Computed values

Q: What does harmonic transition-state theory on RPBE//rev-vdW-DF2 give for the reaction CCHCHC(C)CHC* → CCHCHCCHC* + C* on Ir(111) (remark: the saddle is mainly another motion than the bond's breaking)?
A: The log10 of the forward rate constant in s⁻¹ at 200 °C is -3.8, the log10 of the forward rate constant in s⁻¹ at 300 °C is -0.9, the log10 of the forward rate constant in s⁻¹ at 400 °C is 1.2 and the log10 of the reverse rate constant in s⁻¹ at 300 °C, per site at unit coverages is -1.1.

Task: estimate the harmonic transition-state theory on rev-vdW-DF2 result for splitting of chemisorbed CH2CHCCH into adsorbed CHCHCCH and a hydrogen adatom on Al-terminated θ-CuAl2(001) (remark: this method missed its lab check on barriers).
Answer: log10 of the forward rate constant in s⁻¹ at 200 °C 4.4, log10 of the forward rate constant in s⁻¹ at 300 °C 5.9, log10 of the forward rate constant in s⁻¹ at 400 °C 7.0, log10 of the reverse rate constant in s⁻¹ at 300 °C, per site at unit coverages 8.6 and log10 of the probability of reaction per surface impingement from the gas at 300 °C 0.0

Q: What does harmonic transition-state theory on r2SCAN+rVV10//rev-vdW-DF2 give for NO_ad → N_ad + O_ad on MoSi2(10-11) (hexagonal, Si termination) (remark: the same calculation in rev-vdW-DF2 missed its lab check on barriers)?
A: The log10 of the forward rate constant in s⁻¹ at 200 °C is 11.6, the log10 of the forward rate constant in s⁻¹ at 300 °C is 11.9, the log10 of the forward rate constant in s⁻¹ at 400 °C is 12.1 and the log10 of the reverse rate constant in s⁻¹ at 300 °C, per site at unit coverages is -9.4.

Task: estimate the harmonic transition-state theory on rev-vdW-DF2 result for the reaction N2H4* + O* → NH2NH* + OH* on Ru(0001) precovered with 9.8 O per nm² (1.02 nm² cell) (remark: this method missed its lab check on clean surfaces' barriers; the layer rearranges into a higher form than its reference, and a lower one may exist).
Answer: log₁₀(k_1/s⁻¹), forward step, per site with θ = 1 for each adsorbed reactant, T = 200 °C 5.8, log₁₀(k_1/s⁻¹), forward step, per site with θ = 1 for each adsorbed reactant, T = 300 °C 6.9, log₁₀(k_1/s⁻¹), forward step, per site with θ = 1 for each adsorbed reactant, T = 400 °C 7.8 and log10 of the reverse rate constant in s⁻¹ at 300 °C, per site at unit coverages 4.9

Q: What does harmonic transition-state theory on rev-vdW-DF2 give for the surface reaction Zn(C2H5)(ads) + RhF6(ads) → Zn(C2H5)F(ads) + RhF5(ads) on Rh(111) (remark: this method missed its lab check on barriers; the saddle is only one stage's, and another may be higher; DFT didn't follow the whole path)?
A: The log₁₀(k_1/s⁻¹), forward step, per site with θ = 1 for each adsorbed reactant, T = 200 °C is 13.0, the log₁₀(k_1/s⁻¹), forward step, per site with θ = 1 for each adsorbed reactant, T = 300 °C is 13.1 and the log₁₀(k_1/s⁻¹), forward step, per site with θ = 1 for each adsorbed reactant, T = 400 °C is 13.1.

Task: estimate the harmonic transition-state theory on optB88-vdW//rev-vdW-DF2 result for the dissociation of adsorbed CH4 into adsorbed CH3 and H on the Al/Rh-terminated RhAl(110) surface (remark: the same calculation in rev-vdW-DF2 missed its lab check on barriers).
Answer: log10 of the forward rate constant in s⁻¹ at 200 °C 2.2, log10 of the forward rate constant in s⁻¹ at 300 °C 3.6, log10 of the forward rate constant in s⁻¹ at 400 °C 4.7, log10 of the reverse rate constant in s⁻¹ at 300 °C, per site at unit coverages 8.2 and log10 of the probability of reaction per surface impingement from the gas at 300 °C -7.5

Task: estimate the harmonic transition-state theory on RPBE//rev-vdW-DF2 result for the reaction Mo(CO)3* → Mo(CO)2* + CO* on Mo(111).
Answer: log10 of the forward rate constant in s⁻¹ at 200 °C 1.4, log10 of the forward rate constant in s⁻¹ at 300 °C 3.0, log10 of the forward rate constant in s⁻¹ at 400 °C 4.2 and log10 of the reverse rate constant in s⁻¹ at 300 °C, per site at unit coverages 10.5

Task: estimate the harmonic transition-state theory on rev-vdW-DF2 result for the reaction Me-amd* + H2O* → HMe-amd* + OH* on Ni(111) (HMe-amd: N,N'-dimethylacetamidine, Me-amd: N,N'-dimethylacetamidinate) (remark: this method missed its lab check on barriers).
Answer: log₁₀(k_1/s⁻¹), forward step, per site with θ = 1 for each adsorbed reactant, T = 200 °C 9.1, log₁₀(k_1/s⁻¹), forward step, per site with θ = 1 for each adsorbed reactant, T = 300 °C 9.3, log₁₀(k_1/s⁻¹), forward step, per site with θ = 1 for each adsorbed reactant, T = 400 °C 9.4 and log10 of the reverse rate constant in s⁻¹ at 300 °C, per site at unit coverages 10.8

Q: What does harmonic transition-state theory on r2SCAN+rVV10//rev-vdW-DF2 give for the reaction Al(dmap)* → Al* + dmap* on Cu(111) (dmap: 1-dimethylamino-2-propoxide) (remark: the same calculation in rev-vdW-DF2 missed its lab check on barriers; the saddle has no imaginary mode on a rigid slab; DFT didn't follow the whole path)?
A: The log10 of the forward rate constant in s⁻¹ at 200 °C is -8.8, the log10 of the forward rate constant in s⁻¹ at 300 °C is -5.1, the log10 of the forward rate constant in s⁻¹ at 400 °C is -2.6 and the log10 of the reverse rate constant in s⁻¹ at 300 °C, per site at unit coverages is 9.1.

Task: estimate the harmonic transition-state theory on RPBE//rev-vdW-DF2 result for the reaction Mo(OH)* → Mo* + OH* on Si-terminated Mo5Si3(110) (remark: an earlier saddle may be higher).
Answer: log10 of the forward rate constant in s⁻¹ at 200 °C -0.4, log10 of the forward rate constant in s⁻¹ at 300 °C 1.8, log10 of the forward rate constant in s⁻¹ at 400 °C 3.3 and log10 of the reverse rate constant in s⁻¹ at 300 °C, per site at unit coverages 10.5

Task: estimate the harmonic transition-state theory on rev-vdW-DF2 result for the bond scission of adsorbed CH3C(O)NCH that gives CH3C(O)NC* and H* on cobalt (0001) (remark: this method missed its lab check on barriers).
Answer: log10 of the forward rate constant in s⁻¹ at 200 °C 10.1, log10 of the forward rate constant in s⁻¹ at 300 °C 10.7, log10 of the forward rate constant in s⁻¹ at 400 °C 11.2 and log10 of the reverse rate constant in s⁻¹ at 300 °C, per site at unit coverages 6.8

Task: estimate the harmonic transition-state theory on r2SCAN+rVV10//rev-vdW-DF2 result for the reaction Ta(NH)Cl3* → Ta(HCl)NCl2* on N-terminated ε-TaN(10-11) (remark: the same calculation in rev-vdW-DF2 missed its lab check on barriers; no saddle, and the path may rise further).
Answer: log10 of the forward rate constant in s⁻¹ at 200 °C -6.1, log10 of the forward rate constant in s⁻¹ at 300 °C -2.6, log10 of the forward rate constant in s⁻¹ at 400 °C -0.1 and log10(k_−1/s⁻¹), reverse step, T = 300 °C 10.7

Task: estimate the harmonic transition-state theory on r2SCAN+rVV10//rev-vdW-DF2 result for the reaction SiHCl2* → SiHCl* + Cl* on Ni/Si-terminated NiSi(111) (remark: the same calculation in rev-vdW-DF2 missed its lab check on barriers).
Answer: log10 of the forward rate constant in s⁻¹ at 200 °C 10.0, log10 of the forward rate constant in s⁻¹ at 300 °C 10.4, log10 of the forward rate constant in s⁻¹ at 400 °C 10.8 and log10 of the reverse rate constant in s⁻¹ at 300 °C, per site at unit coverages 4.7

Task: estimate the harmonic transition-state theory on optB88-vdW//rev-vdW-DF2 result for CH* → C* + H* on Al/Sc-terminated Al3Sc(111) (remark: the same calculation in rev-vdW-DF2 missed its lab check on barriers).
Answer: log10 of the forward rate constant in s⁻¹ at 200 °C -0.9, log10 of the forward rate constant in s⁻¹ at 300 °C 1.5 and log10 of the forward rate constant in s⁻¹ at 400 °C 3.3

Task: estimate the harmonic transition-state theory on r2SCAN+rVV10//rev-vdW-DF2 result for the reaction Ir(cod)* → Ir* + cod* on Si-terminated IrSi(011) (axes b < a < c) (cod: 1,5-cyclooctadiene) (remark: the same calculation in rev-vdW-DF2 missed its lab check on barriers; only an estimate, as no saddle converged).
Answer: log10 of the forward rate constant in s⁻¹ at 200 °C -17.0, log10 of the forward rate constant in s⁻¹ at 300 °C -11.5, log10 of the forward rate constant in s⁻¹ at 400 °C -7.6 and log10 of the reverse rate constant in s⁻¹ at 300 °C, per site at unit coverages 1.6

Task: estimate the harmonic transition-state theory on optB88-vdW//rev-vdW-DF2 result for SiH2CH3* → CH3* + SiH2* over the Si-terminated (011) facet of PtSi (b < a < c) (remark: the same calculation in rev-vdW-DF2 missed its lab check on barriers).
Answer: log10 of the forward rate constant in s⁻¹ at 200 °C -1.2, log10 of the forward rate constant in s⁻¹ at 300 °C 1.1, log10 of the forward rate constant in s⁻¹ at 400 °C 2.7 and log10 of the reverse rate constant in s⁻¹ at 300 °C, per site at unit coverages -0.6